DFT results

Li$_2$MgHgN$_2$ in R3m
functional: PET-OMat-S (machine-learned potential)
volume: 12.1 Å³/atom